First-principles data

formula & space group & method & electron effective mass [m_e] \\
\hline
CaZnCl₄ & I4₁/a & r²SCAN & 0.44 \\